First-principles data

At the vdW-DF-C09 level, the (001) surface of Co2PtNi8 (C2/m) (5.4 Å film) (remark: doubtful: it includes the strain energy of another functional's geometry) shows a γ$_{surf}$ of 3.54 J/m^2.